{"formula": "clean (-111) face of ZrO2 in the monoclinic phase", "case": "surface Zr atom (bonded to 6 O, and to C of the adsorbate; 0.9 Å below the adsorbate-free surface's top heavy atom) beside intact adsorbed ZnEt2, adsorbate coverage of 0.75 per nm²", "xc": "PBEsol ΔSCF on r2SCAN+rVV10 geometries", "remark": "its lab check passed, but had no case like this; less sure for a transition metal in a compound", "core-level Zr 3d5/2 binding-energy shift (relative to the substrate's own line) [eV]": -0.05}